First-principles data

[r2SCAN+rVV10] NaSnSb [P63mc]: mh* along the heaviest direction = 2.61 m_0, energy separation between the highest and second-highest valence bands at the VBM k-point = 0.91 eV, minimum energy separation to the next conduction band for states near the CBM = 1.11 eV, minimum VB1–VB2 splitting over states near the VBM = 0.12 eV, p-type Nv*K* = 19.8